First-principles data

| formula | symmetry | theory | result |
|---|---|---|---|
| Cs2NbBr5Cl | I4mm | r2SCAN+rVV10 | average volume of cesium atoms by Bader partitioning 36.6 Å3; average volume of niobium atoms by Bader partitioning 13.1 Å3; average volume of bromine atoms by Bader partitioning 36.5 Å3; average volume of chlorine atoms by Bader partitioning 32.0 Å3 |
| Nb4C2PS | P-6m2 | r2SCAN | average volume of niobium atoms by Bader partitioning 12.1 Å3; average volume of carbon atoms by Bader partitioning 11.7 Å3; average volume of phosphorus atoms by Bader partitioning 18.8 Å3; average volume of sulfur atoms by Bader partitioning 19.2 Å3 |
| Sc2AuZn intermetallic | P4/mmm | r2SCAN | average volume of scandium atoms by Bader partitioning 11.6 Å3; average volume of gold atoms by Bader partitioning 29.7 Å3; average volume of zinc atoms by Bader partitioning 22.7 Å3 |
| cesium rubidium silver chloride Cs4Rb3AgCl8 | C2/m | r2SCAN+rVV10 | average volume of cesium atoms by Bader partitioning 39.2 Å3; average volume of rubidium atoms by Bader partitioning 28.1 Å3; average volume of silver atoms by Bader partitioning 24.0 Å3; average volume of chlorine atoms by Bader partitioning 37.2 Å3 |
| C5H7Br2ClN2O | P21/c | r2SCAN+rVV10 | average volume of carbon atoms by Bader partitioning 9.4 Å3; average volume of hydrogen atoms by Bader partitioning 3.4 Å3; average volume of oxygen atoms by Bader partitioning 19.5 Å3; average volume of nitrogen atoms by Bader partitioning 16.0 Å3; average volume of bromine atoms by Bader partitioning 34.3 Å3; average volume of chlorine atoms by Bader partitioning 34.0 Å3 |
| La2N2S | C2/c | r2SCAN | average volume of lanthanum atoms by Bader partitioning 20.3 Å3; average volume of nitrogen atoms by Bader partitioning 13.1 Å3; average volume of sulfur atoms by Bader partitioning 29.1 Å3 |
| potassium tantalum chloride KTa2Cl11 | P-1 | r2SCAN+rVV10 | average volume of potassium atoms by Bader partitioning 20.9 Å3; average volume of tantalum atoms by Bader partitioning 10.9 Å3; average volume of chlorine atoms by Bader partitioning 30.0 Å3 |
| bismuth cuprate (Bi2CuO4) | I4cm | r2SCAN+U | average volume of bismuth atoms by Bader partitioning 23.2 Å3; average volume of copper atoms by Bader partitioning 10.1 Å3; average volume of oxygen atoms by Bader partitioning 13.1 Å3 |
| cesium silver osmium chloride CsAgOsCl6 | C2 | r2SCAN+rVV10 | average volume of cesium atoms by Bader partitioning 39.1 Å3; average volume of silver atoms by Bader partitioning 20.6 Å3; average volume of osmium atoms by Bader partitioning 13.7 Å3; average volume of chlorine atoms by Bader partitioning 30.0 Å3 |
| SrScGa2Al2 intermetallic | P-3m1 | r2SCAN | average volume of strontium atoms by Bader partitioning 20.7 Å3; average volume of scandium atoms by Bader partitioning 12.5 Å3; average volume of gallium atoms by Bader partitioning 32.1 Å3; average volume of aluminum atoms by Bader partitioning 16.7 Å3 |
| TiFePt6 intermetallic | P4/mmm | r2SCAN | average volume of titanium atoms by Bader partitioning 8.7 Å3; average volume of iron atoms by Bader partitioning 9.7 Å3; average volume of platinum atoms by Bader partitioning 16.7 Å3 |
| cesium zinc chromium telluride CsZnCrTe3 | P21/m | r2SCAN+rVV10 | average volume of cesium atoms by Bader partitioning 38.9 Å3; average volume of zinc atoms by Bader partitioning 15.5 Å3; average volume of chromium atoms by Bader partitioning 12.8 Å3; average volume of tellurium atoms by Bader partitioning 41.5 Å3 |
| iron cobalt silicide Fe6CoSi | P4/mmm | r2SCAN | average volume of iron atoms by Bader partitioning 11.0 Å3; average volume of cobalt atoms by Bader partitioning 11.5 Å3; average volume of silicon atoms by Bader partitioning 13.5 Å3 |
| Cu3GaV4O14 | P1 | r2SCAN+U | average volume of copper atoms by Bader partitioning 11.1 Å3; average volume of gallium atoms by Bader partitioning 8.1 Å3; average volume of vanadium atoms by Bader partitioning 7.5 Å3; average volume of oxygen atoms by Bader partitioning 15.4 Å3 |
| Th7Fe3 | P63mc | r2SCAN | average volume of thorium atoms by Bader partitioning 27.7 Å3; average volume of iron atoms by Bader partitioning 19.7 Å3 |
| C12H14Cl2N2Pd | P-1 | r2SCAN+rVV10 | average volume of nitrogen atoms by Bader partitioning 11.7 Å3; average volume of hydrogen atoms by Bader partitioning 6.3 Å3; average volume of palladium atoms by Bader partitioning 18.5 Å3; average volume of carbon atoms by Bader partitioning 10.2 Å3; average volume of chlorine atoms by Bader partitioning 32.1 Å3 |